Sc5Ru4Hg (P4/mmm) by r²SCAN → calculated VBM–CBM gap 0.00 eV